| crystal | system | method | substitution energy E_sub [eV] |
|---|---|---|---|
| hexagonal close-packed Li | tungsten on a lattice site, site fraction 1/48 | LDA | 4.2 |